With HSE, we obtain for the (110) face of platinum gallium germanide (PtGaGe) [F4̄3m] (film 10.5 angstroms in thickness) a work function of 4.78 eV. Calculations on a (110) surface slab of Ba-Zn compound BaZn (thickness of about 11 Å, with substitution of the outermost Ba by Ca) with GGA-PBEsol yield a work function of 3.02 eV. With r²SCAN, we obtain for the (100) surface of Ti2ZnSn [I4/mmm] (6.0 Å film) a work function of 4.02 eV. Calculations on the (112̄0) face of scandium tin oxide (ScSnO₂) [R3̄m] (film 8.0 angstroms in thickness) with r²SCAN (remark: doubtful) yield a work function of 3.43 eV. With vdW-DF, we obtain for the (001) surface of Sc4In2O [I4/mmm] (22.6 Å film) (remark: doubtful) a work function of 3.08 eV. Calculations on the (010) surface of Hf2Zr3Rh3 [Immm] (11.7 Å film) with r²SCAN yield a work function of 4.01 eV. Calculations on the (110) face of Ti-Ta-Zn compound Ti₂TaZn [P4/mmm] (film 6.8 angstroms in thickness) with AM05 (remark: doubtful: the cells may differ in a second way, such as a distortion that only some of them made, so their differences needn't come from the stated change) yield a work function of 3.88 eV. Calculations on the (100) surface of YMn2Ge2 [I4/mmm] (5.8 Å film) with GGA-PBEsol yield a work function of 4.16 eV. With r2SCAN+D3(BJ), we obtain for a sheet of ZrVS2Se2 [P2/m] (1 layer) a work function of 5.96 eV. With HSE, we obtain for the (001) face of Mg-In-Sn compound Mg₅In₂Sn₂ [C2/m] (film 12.4 angstroms in thickness) a work function of 3.64 eV. With TASK, we obtain for the (110) face of zirconium platinum gallium antimonide (Zr₂Pt₂GaSb) [I4̄2d] (film 8.8 angstroms in thickness) (remark: doubtful) a work function of 3.55 eV. Calculations on the (112̄0) face of Ca-Y-Pd-Al compound CaYPd₄Al₂ [P6̄m2] (film 6.5 angstroms in thickness) with GGA-PBEsol yield a work function of 3.82 eV. With LDA, we obtain for an isolated sheet of molybdenum tin sulfide (MoSn₄S₁₀) [C2/m] (2-layer stack) (remark: doubtful: the cells may differ in a second way, such as a distortion that only some of them made, so their differences needn't come from the stated change) a work function of 6.18 eV. With GGA-PBEsol, we obtain for the (010) surface of SrLa7 [Immm] (11.4 Å film) a work function of 2.98 eV. With r2SCAN+SOC, we obtain for the (11-20) surface of BaCuZn2 [R-3m] (4.3 Å film) a work function of 2.80 eV. Calculations on the (010) face of gold silver germanide (Au₆Ag₅Ge) [C2/m] (film 8.6 angstroms in thickness) with HSE yield a work function of 4.32 eV. Calculations on the (101̄0) face of Sc-Zn-Al compound Sc₂Zn₃Al [P6₃/mmc] (film 4.5 angstroms in thickness) with HSE yield a work function of 3.62 eV. Calculations on a (101̄0) surface slab of Ru-Co-Cu compound RuCoCu (thickness of about 9 Å, with substitution of the outermost Cu by Pt) with r²SCAN (remark: doubtful) yield a work function of 4.81 eV. With r2SCAN+SOC, we obtain for the (112̄0) face of GeSi₆C [R3m] (film 5.5 angstroms in thickness) a work function of 5.08 eV. Calculations on the (010) face of ordered LaGa₀.₅Al₂.₅ [Amm2] (film 16.5 angstroms in thickness) with GGA-PBEsol yield a work function of 3.56 eV. Calculations on a (112̄0) surface slab of Ca-La-Ir compound CaLa₂Ir (thickness t ≈ 8 Å (ordered-cell indices), Y substitution at the outermost Ca sites) with HISS yield a work function of 2.89 eV. Calculations on the (112̄0) face of lanthanum gold zinc silicide (La₂AuZnSi₂) [P6̄m2] (film 8.5 angstroms in thickness) with r2SCAN+SOC yield a work function of 3.56 eV. With AM05, we obtain for the (100) surface of MnAg3Se4 [I-42m] (14.6 Å film) a work function of 5.37 eV. Calculations on the (112̄0) face of Co-Ni-Cu compound CoNi₃Cu₄ [R3m] (film 3.7 angstroms in thickness) with GGA-PBEsol yield a work function of 4.60 eV. Calculations on the (110) surface of Zr2RuZn [P4/mmm] (4.6 Å film) with HSE yield a work function of 3.93 eV. With r²SCAN, we obtain for the (001) face of hafnium zirconium carbide (Hf₂Zr₂C₃) [P1̄] (film 5.6 angstroms in thickness) a work function of 2.99 eV. With GGA-PBEsol, we obtain for the (110) surface of Li2NiIn [F-43m] (8.7 Å film) a work function of 3.97 eV. Calculations on the (100) face of Ni-Mn-Ga compound Ni₂MnGa [I4/mmm] (film 7.5 angstroms in thickness) with WC yield a work function of 4.33 eV. Calculations on the (100) face of Ni-Ag-Zn compound NiAg₂Zn₅ [I4/mmm] (film 8.0 angstroms in thickness) with HSE yield a work function of 4.07 eV. With r²SCAN, we obtain for the (100) face of Sr-Pd-Zn-Ga compound SrPdZnGa₂ [I4̄m2] (film 8.7 angstroms in thickness) a work function of 3.67 eV. With GGA-PBEsol, we obtain for the (110) face of Ca-Bi compound CaBi [P4/mmm] (film 7.9 angstroms in thickness) a work function of 3.21 eV. With HSE, we obtain for the (001) face of Sr-Ca compound Sr₈Ca [I4/mmm] (film 11.8 angstroms in thickness) a work function of 2.62 eV.